| compound | space group | system | functional | remark | result |
|---|---|---|---|---|---|
| chalcopyrite zinc silicon arsenide | #122 | Hf dopant on a Zn site, 25% Hf substitution | PBEsol | doubtful | net spin moment of the cell 0.112 μB; largest spin moment on one atom 0.037 μB |
| tetragonal NbV4W5(110) surface | #123 | film thickness 6.5 Å | r²SCAN | - | work function 4.85 eV |
| Cd2In2O5 | R3m | (11-20) surface, 5.3 Å film | HSE06 | - | surface energy 0.91 J/m² |
| NdScGe | I4/mmm | (001) surface, 7.9 Å film | WC | - | net moment 1.28 μB per atom |
| orthorhombic Y2Ni2Ga | #71 | Pt dopant on a Ni site, on 1 of 12 sublattice sites | HSE06 | - | density of states within about 0.4 eV of the Fermi level 0.506 states/eV per atom |
| monoclinic Hf2ZrNiPd3As4 | #8 | - | r²SCAN | - | mean electron mass 0.51 electron masses |
| monoclinic Ru3Pt2Ni(010) surface | #8 | film thickness 6.8 Å | PBEsol | - | mean distance to the nearest neighbour 2.534 Å; distance between the film's outermost nuclei 5.412 Å; shortest distance between two atoms 2.429 Å |
| hexagonal Sc4P3Te | #194 | S dopant on a P site (site 1 of 2), on 1 of 18 sublattice sites | r²SCAN+SOC | doubtful: it includes the strain energy of another functional's geometry | substitution energy -1.11 eV |